First-principles data

When chalcopyrite InAgSe2 (I-42d) is calculated with DFT-HSE06, the computed VBM–CBM gap is 0.98 eV. Experimentally, InAgSe2 (I-42d) has a band gap of 1.18 eV.